{"formula": "CuInPCl", "sg": "#24", "xc": "MACE-MPA-0 (machine-learned potential)", "volume [Å³ per atom]": 25.0}
{"formula": "CuSiP2", "sg": "I-42d", "xc": "GGA-PBE", "density [g/cm^3]": 3.494, "average nearest-neighbor distance [Å]": 2.280, "a-axis lattice constant [Å]": 5.317, "lattice parameter c [Å]": 10.33, "mean bond length between the Si site and its 4 nearest neighbours [Å]": 2.280}
{"formula": "tungsten titanium silicide (WTiSi4)", "sg": "#12", "xc": "GGA-PBE", "electronic density of states near the Fermi level (within about 0.2 eV) [states/eV per atom]": 0.312}
{"formula": "Mg-Li compound MgLi", "sg": "#166", "case": "fixed MgAg cell", "xc": "GGA-PBE", "electronic density of states near the Fermi level (within about 0.2 eV) [states/eV per atom]": 0.396, "mean carrier speed at the Fermi energy [10⁵ m/s]": 8.568}
{"formula": "GeC", "sg": "R-3m", "case": "at 3 GPa", "xc": "PBE+D3", "volume [Å³ per atom]": 14.8}
{"formula": "iron niobium selenide (FeNbSe4)", "case": "two-dimensional structure", "xc": "GGA-PBE", "electronic density of states near the Fermi level (within about 0.2 eV) [states/eV per atom]": 0.278, "average two-dimensional elastic modulus E2D [N/m]": 70.81}
{"formula": "hafnium carbide (Hf8C5)", "sg": "#166", "case": "-1% isotropic strain within the (0001) plane", "xc": "r2SCAN meta-GGA", "volume [Å³ per atom]": 14.9}
{"formula": "strontium titanium tin oxide (Sr2TiSnO6)", "sg": "#123", "case": "strained +6.75% in shear between [110] and [001]", "xc": "GGA-PBEsol", "remark": "doubtful", "hole eff. mass (directional harmonic avg.) [mₑ]": 1.103}
{"formula": "GeSi5", "sg": "#10", "xc": "GGA-PBE", "mean bond length between the Ge site and its 4 nearest neighbours [Å]": 2.424}
{"formula": "ordered CaCl0.4Br1.6", "sg": "#85", "xc": "GGA-PBEsol", "elastic stiffness coefficient c33 [GPa]": 50.33, "elastic stiffness coefficient c44 [GPa]": 14.54, "Poisson's ratio (Voigt–Reuss–Hill average)": 0.288, "longitudinal acoustic velocity (polycrystalline average) [km/s]": 3.807, "transverse elastic wave velocity in the polycrystal [km/s]": 2.078, "Debye temperature derived from elastic moduli [K]": 231.4}
{"formula": "ordered W0.5Mo0.5", "sg": "#65", "xc": "SCAN", "electronic density of states near the Fermi level (within about 0.2 eV) [states/eV per atom]": 0.475, "mean carrier speed at the Fermi energy [10⁵ m/s]": 8.551, "relative energy vs. the Ama2 polymorph [meV atom⁻¹]": -111.3}
{"formula": "cesium platinum carbide (Cs2PtC2)", "sg": "#164", "case": "-2.25% isotropic strain within the (10-10) plane", "xc": "GGA-PBE", "strain energy [meV atom⁻¹]": 14.73, "average in-plane stress (tensile positive) [GPa]": -3.480}
{"formula": "sodium lithium tin arsenide (NaLiSn4As4)", "sg": "#10", "case": "+1.6% isotropic strain within the (001) plane", "xc": "GGA-PBE", "electronic density of states near the Fermi level (within about 0.2 eV) [states/eV per atom]": 0.346, "strain energy [meV atom⁻¹]": 3.078, "average in-plane stress (tensile positive) [GPa]": 1.251}
{"formula": "CdZnBr4", "sg": "P2/m", "xc": "rev-vdW-DF2", "density [g/cm^3]": 5.050, "average nearest-neighbor distance [Å]": 2.678, "a-axis lattice constant [Å]": 6.234, "unit-cell parameter b [Å]": 3.874, "lattice parameter c [Å]": 6.772, "conventional unit cell angle β [°]": 90.47}
{"formula": "In2Al3As5", "sg": "C2", "case": "-1.5% biaxial strain in the (001) plane", "xc": "GGA-PBEsol", "maximum first-shell As–neighbour separation r_max [Å]": 2.625, "strain component in the direction normal to (001) [%]": 1.303}
{"formula": "hafnium nitride (HfN)", "sg": "#194", "case": "+0.5% isotropic strain within the (0001) plane", "xc": "PW91", "remark": "doubtful: it includes the strain energy of another functional's geometry", "strain energy [meV atom⁻¹]": -3.115}
{"formula": "Ta4AlTe4Se4", "sg": "#216", "xc": "MACE-MPA-0 (machine-learned potential)", "compression modulus [GPa]": 63}
{"formula": "Ba-Al compound BaAl4", "sg": "#139", "case": "uniaxial strain ε = +1.5% along [001]", "xc": "r2SCAN meta-GGA", "volume [Å³ per atom]": 23.7}
{"formula": "InGaN2", "sg": "Pmc21", "case": "+1.5% uniaxial strain along [010]", "xc": "GFN1-xTB (tight binding)", "lowest zone-centre optic mode frequency (negative when imaginary) [cm-1]": 68.61}
{"formula": "calcium zirconate (CaZrO3)", "sg": "#8", "xc": "GGA-PBE", "conduction-band effective mass [mₑ]": 1.19}
{"formula": "Mg6As2BiSb", "sg": "#40", "xc": "GGA-PBE", "density [g/cm^3]": 3.777, "average nearest-neighbor distance [Å]": 2.733, "a-axis lattice constant [Å]": 9.148, "unit-cell parameter b [Å]": 9.077, "lattice parameter c [Å]": 13.27}
{"formula": "indium manganese platinum oxide (In6Mn2PtO8)", "sg": "#225", "xc": "r2SCAN meta-GGA", "largest atomic spin magnetic moment [μ_B]": 4.360}
{"formula": "GeCS4", "sg": "#82", "xc": "WC", "hole eff. mass (directional harmonic avg.) [mₑ]": 0.466}
{"formula": "lithium sulfate (Li2SO4)", "sg": "#63", "xc": "GGA-PBEsol", "conduction-band effective mass [mₑ]": 0.66}